First-principles data

Sc2Zr3Zn2 (R3m), (11-20) surface, 7.2 Å film by r2SCAN+SOC -> density of states within about 0.2 eV of the Fermi level 1.202 states/eV per atom
Co1 Cu3 In6 (P3m1), (11-20) surface plane, film thickness 6.7 Å by r²SCAN -> density of states within about 0.2 eV of the Fermi level 0.528 states/eV per atom
Pd2 S2 Y7 (Imm2), (010) surface plane, film thickness 14.9 Å by HISS -> density of states within about 0.2 eV of the Fermi level 0.808 states/eV per atom
Re1 S5 Se1 Ta2 (Cm) by r2SCAN+D3(BJ) -> density of states within about 0.2 eV of the Fermi level 0.364 states/eV per atom
B1 Pt1, (100)-oriented film, approximately 8 Å thick by HSE -> density of states within about 0.2 eV of the Fermi level 0.403 states/eV per atom
Ag1 In1 Sr1 (P-62m), (10-10) surface plane, film thickness 6.7 Å by HISS (remark: doubtful) -> density of states within about 0.2 eV of the Fermi level 0.427 states/eV per atom
Ir3Co4Pt (P4mm), (110) surface, 3.7 Å film by HSE (remark: doubtful) -> density of states within about 0.2 eV of the Fermi level 0.414 states/eV per atom
MgIn2 (C2/c), (001) surface, 13.7 Å film by vdW-DF3-opt2 -> density of states within about 0.2 eV of the Fermi level 0.416 states/eV per atom
Ag1 Pd2 Sr2 (P4/mbm), (100) surface plane, film thickness 14.8 Å by r²SCAN -> density of states within about 0.2 eV of the Fermi level 0.404 states/eV per atom
Cu3 Ni4 Ti1 (I4/mmm), (100) surface plane, film thickness 7.3 Å by HSE -> density of states within about 0.2 eV of the Fermi level 0.321 states/eV per atom
Au5 Sr1 Zn1 (I-4m2), (100) surface plane, film thickness 7.1 Å by r2SCAN+SOC (remark: doubtful) -> density of states within about 0.2 eV of the Fermi level 0.248 states/eV per atom
Al5 Ni1 (P4/mmm), (110) surface plane, film thickness 9.9 Å by HISS -> density of states within about 0.2 eV of the Fermi level 0.330 states/eV per atom
Al1 Mo2 (P-3m1), (10-11) surface plane, film thickness 8.8 Å by r²SCAN -> density of states within about 0.2 eV of the Fermi level 0.631 states/eV per atom
B1 S5 Y6 (C2/m), (010) surface plane, film thickness 11.6 Å by r2SCAN+SOC -> density of states within about 0.2 eV of the Fermi level 0.453 states/eV per atom
PtPd (P-6m2), (11-20) surface, 9.5 Å film by GGA-PBEsol (remark: doubtful) -> density of states within about 0.2 eV of the Fermi level 1.950 states/eV per atom
As1 Np1 S1 (P4/nmm), (100) surface plane, film thickness 9.5 Å by GGA-PBEsol -> density of states within about 0.2 eV of the Fermi level 1.863 states/eV per atom, spin polarisation near the Fermi level 96.02 %, largest spin moment on one atom 3.314 μB